Simulation summary

Calculations on CdMg3Se2STe (space group #8) with PET-OMAD-S (machine-learned potential) yield a formation energy from the elements of -0.99 eV/atom.